amorphous In-Ga-Zn oxide (In:Ga:Zn = 2:3:1), O atom (bonded to 2 In and 2 Zn; 3.31 Å from the defect) at an O vacancy holding one H (charge -1; as H on metal; the missing O was bonded to 1 In, 1 Ga and 2 Zn; nearest metals Zn at 1.8 Å, Zn at 1.9 Å, Ga at 2.1 Å, In at 2.4 Å and In at 3.4 Å) / r2SCAN (remark: not checked against measurements; a learned potential made the glass; metals trap two of the electrons, and in HSE06 such forms are almost never as stable as charge +1; without the cell's charged background, about 0.2 eV higher per unit of positive charge; with the core hole its sign may differ) / O 1s binding energy shift without final-state effects, relative to the O average in the defect-free film: -0.33 eV / O 1s binding energy shift without final-state effects, relative to the same atom in the absence of the defect: 0.02 eV
amorphous Ga-Zn oxide (Ga:Zn = 5:1), O atom (bonded to 2 Ga and 1 Zn; 3.98 Å from the defect) at interstitial H (charge -1; as H on metal; nearest metals Zn at 1.7 Å, Ga at 1.7 Å, Zn at 2.5 Å, Ga at 2.9 Å and Ga at 3.1 Å) / r2SCAN (remark: not checked against measurements; a learned potential made the glass; usually not the lowest form at this charge; without the cell's charged background, about 0.2 eV higher per unit of positive charge; with the core hole its sign may differ) / O 1s binding energy shift without final-state effects, relative to the O average in the defect-free film: 0.08 eV / O 1s binding energy shift without final-state effects, relative to the same atom in the absence of the defect: 0.04 eV
amorphous Ga-Zn oxide (Ga:Zn = 1:2), O atom (bonded to 2 Ga and 2 Zn; 3.32 Å from the defect) at an O vacancy holding one H (charge -1; as H on metal; the missing O was bonded to 2 Ga and 1 Zn; nearest metals Zn at 1.8 Å, Ga at 1.9 Å, Ga at 2.1 Å, Zn at 2.7 Å and Ga at 3.4 Å) / r2SCAN (remark: not checked against measurements; a learned potential made the glass; metals trap two of the electrons, and in HSE06 such forms are almost never as stable as charge +1; without the cell's charged background, about 0.2 eV higher per unit of positive charge; with the core hole its sign may differ) / O 1s binding energy shift without final-state effects, relative to the O average in the defect-free film: 0.91 eV / O 1s binding energy shift without final-state effects, relative to the same atom in the absence of the defect: 0.09 eV
a-InGaZnO (In:Ga:Zn = 1:4:1), O atom (bonded to 3 Ga; 2.91 Å from the defect) at an O vacancy with one H 2.5 Å away (charge +1; as H on metal; the missing O was bonded to 3 Ga; the metals nearest to the vacant site are Ga at 1.8 Å, Ga at 2.2 Å, Ga at 2.3 Å, Zn at 2.8 Å and Ga at 3.1 Å) / r2SCAN (remark: not checked against measurements; a learned potential made the glass; without the cell's charged background, about 0.2 eV higher per unit of positive charge; with the core hole its sign may differ) / O 1s binding energy shift without final-state effects, relative to the O average in the defect-free film: 0.21 eV / O 1s binding energy shift without final-state effects, relative to the same atom in the absence of the defect: -0.08 eV
amorphous gallium zinc oxide with an atomic Ga:Zn ratio of 2:1, O atom (bonded to 2 Ga and 1 Zn; 2.85 Å from the defect) at interstitial H (charge -1; as H on metal; nearest metals Ga at 1.5 Å, Zn at 2.2 Å, Ga at 2.7 Å, Ga at 3.2 Å and Zn at 3.7 Å) / r2SCAN (remark: not checked against measurements; a learned potential made the glass; usually not the lowest form at this charge; without the cell's charged background, about 0.2 eV higher per unit of positive charge; with the core hole its sign may differ) / O 1s binding energy shift without final-state effects, relative to the O average in the defect-free film: -0.51 eV / O 1s binding energy shift without final-state effects, relative to the same atom in the absence of the defect: -0.17 eV
amorphous In-Ga-Zn oxide (In:Ga:Zn = 1:1:4), O atom (bonded to 1 Ga and 3 Zn; 3.29 Å from the defect) at interstitial H (charge +1; as a hydroxyl; nearest metals Zn at 2.3 Å, Ga at 2.6 Å, Ga at 2.7 Å, In at 2.9 Å and Zn at 2.9 Å) / r2SCAN (remark: not checked against measurements; a learned potential made the glass; without the cell's charged background, about 0.2 eV higher per unit of positive charge; with the core hole its sign may differ) / O 1s binding energy shift without final-state effects, relative to the O average in the defect-free film: 0.41 eV / O 1s binding energy shift without final-state effects, relative to the same atom in the absence of the defect: 0.09 eV
amorphous indium gallium oxide with an atomic In:Ga ratio of 1:2, O atom (bonded to 1 In and 3 Ga; 3.65 Å from the defect) at interstitial H (charge -1; as H on metal; nearest metals Ga at 1.5 Å, Ga at 1.9 Å, Ga at 2.8 Å, In at 3.0 Å and Ga at 3.1 Å) / r2SCAN (remark: not checked against measurements; a learned potential made the glass; usually not the lowest form at this charge; without the cell's charged background, about 0.2 eV higher per unit of positive charge; with the core hole its sign may differ) / O 1s binding energy shift without final-state effects, relative to the O average in the defect-free film: 0.21 eV / O 1s binding energy shift without final-state effects, relative to the same atom in the absence of the defect: 0.03 eV
a-InGaZnO (In:Ga:Zn = 2:1:2), O atom (bonded to 2 In, 1 Ga and 1 Zn; to 3 In and 1 Ga without the defect; 3.30 Å from the defect) at an O vacancy with one H 3.2 Å away (charge -1; as H on metal; the missing O was bonded to 1 In, 1 Ga and 2 Zn; the metals nearest to the vacant site are Ga at 1.5 Å, In at 1.9 Å, Zn at 2.2 Å, In at 3.0 Å and In at 3.6 Å) / r2SCAN (remark: not checked against measurements; a learned potential made the glass; metals trap two of the electrons, and in HSE06 such forms are almost never as stable as charge +1; without the cell's charged background, about 0.2 eV higher per unit of positive charge; with the core hole its sign may differ) / O 1s binding energy shift without final-state effects, relative to the O average in the defect-free film: -0.28 eV / O 1s binding energy shift without final-state effects, relative to the same atom in the absence of the defect: -0.14 eV
amorphous gallium zinc oxide with an atomic Ga:Zn ratio of 1:1, O atom (bonded to 2 Ga and 1 Zn; 3.93 Å from the defect) at an O vacancy (charge 0; the missing O was bonded to 1 Ga and 3 Zn; nearest metals Zn at 1.6 Å, Zn at 1.6 Å, Zn at 1.9 Å, Ga at 2.2 Å and Ga at 3.2 Å) / r2SCAN (remark: not checked against measurements; a learned potential made the glass; with the core hole its sign may differ) / O 1s binding energy shift without final-state effects, relative to the O average in the defect-free film: -0.18 eV / O 1s binding energy shift without final-state effects, relative to the same atom in the absence of the defect: 0.11 eV
amorphous In-Zn oxide (In:Zn = 1:2), O atom (bonded to 1 In and 3 Zn; 3.94 Å from the defect) at interstitial H (charge -1; as H on metal; nearest metals In at 1.8 Å, Zn at 1.9 Å, Zn at 2.1 Å, In at 2.9 Å and In at 2.9 Å) / r2SCAN (remark: not checked against measurements; a learned potential made the glass; usually not the lowest form at this charge; without the cell's charged background, about 0.2 eV higher per unit of positive charge; with the core hole its sign may differ) / O 1s binding energy shift without final-state effects, relative to the O average in the defect-free film: -0.28 eV / O 1s binding energy shift without final-state effects, relative to the same atom in the absence of the defect: 0.04 eV
a-InGaZnO (In:Ga:Zn = 3:2:1), O atom (bonded to 2 In and 2 Ga; 3.31 Å from the defect) at an O vacancy with one H 6.8 Å away (charge +1; as H on metal; the missing O was bonded to 2 In, 1 Ga and 1 Zn; the metals nearest to the vacant site are Zn at 1.9 Å, In at 1.9 Å, Ga at 2.3 Å, In at 2.5 Å and In at 3.4 Å) / r2SCAN (remark: not checked against measurements; a learned potential made the glass; includes a lasting rearrangement of the glass; without the cell's charged background, about 0.2 eV higher per unit of positive charge; with the core hole its sign may differ) / O 1s binding energy shift without final-state effects, relative to the O average in the defect-free film: 0.30 eV / O 1s binding energy shift without final-state effects, relative to the same atom in the absence of the defect: -0.06 eV
amorphous In-Zn oxide (In:Zn = 5:1), O atom (bonded to 2 In and 2 Zn; 2.96 Å from the defect) at interstitial H (charge -1; as a hydroxyl; nearest metals Zn at 2.3 Å, Zn at 2.6 Å, In at 2.7 Å, In at 2.7 Å and In at 3.0 Å) / r2SCAN (remark: not checked against measurements; a learned potential made the glass; it may ionize in a larger cell; metals trap two of the electrons, and in HSE06 such forms are almost never as stable as charge +1; includes a lasting rearrangement of the glass; without the cell's charged background, about 0.2 eV higher per unit of positive charge; with the core hole its sign may differ) / O 1s binding energy shift without final-state effects, relative to the O average in the defect-free film: 0.69 eV / O 1s binding energy shift without final-state effects, relative to the same atom in the absence of the defect: 0.18 eV